Computed values

AlB2-type molybdenum diboride by LDA => electronic density of states near the Fermi level (within about 0.2 eV) 0.486 states/eV per atom, average Fermi velocity 6.482 10⁵ m/s
TiNb3C4 (Pmm2), on the lattice of TiNb3B4 by vdW-DF3-opt1 => electronic density of states near the Fermi level (within about 0.2 eV) 0.464 states/eV per atom
Ba3Sr5Mg (#44), +0.75% (010) biaxial strain by r²SCAN => electronic density of states near the Fermi level (within about 0.2 eV) 1.063 states/eV per atom, ΔE vs. the undeformed cell 0.299 meV/atom, average of the two in-plane principal stresses (tension taken as positive) 0.134 GPa
CoNiGe2Si2 (#160), 2.5 GPa by r²SCAN => electronic density of states near the Fermi level (within about 0.2 eV) 0.186 states/eV per atom
NpPd2Ge2 (I4/mmm) by LDA => electronic density of states near the Fermi level (within about 0.2 eV) 2.349 states/eV per atom, spin polarisation near the Fermi level 67.69 %, largest atomic spin magnetic moment 3.492 μB
VMn2Ge (#123), -1.2% (100) biaxial strain by LDA => electronic density of states near the Fermi level (within about 0.2 eV) 0.869 states/eV per atom, average Fermi velocity 2.312 10⁵ m/s, spin polarisation near the Fermi level -45.77 %, largest atomic spin magnetic moment 0.514 μB
double perovskite barium erbium niobate by GGA-PBEsol => electronic density of states near the Fermi level (within about 0.2 eV) 1.045 states/eV per atom, spin polarisation near the Fermi level -100 %, largest atomic spin magnetic moment 2.841 μB
Hf3B2N (P-3m1), +1.2% uniaxial strain along [0001] by SCAN+rVV10 => electronic density of states near the Fermi level (within about 0.2 eV) 0.276 states/eV per atom
Sn2TaSe4Te2 (P3m1) by LAK => electronic density of states near the Fermi level (within about 0.2 eV) 0.340 states/eV per atom
TiNbRu2Co2 (#44), +2.25% (010) biaxial strain by r2SCAN+rVV10 => electronic density of states near the Fermi level (within about 0.2 eV) 1.214 states/eV per atom
SnSiC2 (#160), with the lattice vectors of GeSiC2 by r2SCAN+rVV10 => electronic density of states near the Fermi level (within about 0.2 eV) 0.100 states/eV per atom
Y2Zn2Tl (#127) by vdW-DF-cx (remark: doubtful) => electronic density of states near the Fermi level (within about 0.2 eV) 0.717 states/eV per atom